Calculations on WAl$_{5}$ (P6$_{3}$22) with mBEEF yield a cell volume per atom of 14.9 Å³/atom.